Calculated properties

a-InGaZnO4, O atom (bonded to 1 In and 2 Ga at 1.88 to 2.21 Å), defect-free, quenched sample 2 by r²SCAN with semicore states (remark: such values missed their lab check; a learned potential made the glass) → quadrupole coupling C_Q of ¹⁷O 3.23 MHz